Task: estimate the rVV10 result for Hf at the Ti position (site 2 of 2) in rhombohedral tungsten titanium carbide (WTi3C4) (space group R-3m, #166) (1 in 12).
Answer: mean density of states in a window of roughly ±0.4 eV centred on EF 0.285 states/eV per atom

Q: What does PBEsol give for ScTe (space group P63/mmc)?
A: The mean density of states in a window of roughly ±0.4 eV centred on EF is 0.561 states/eV per atom.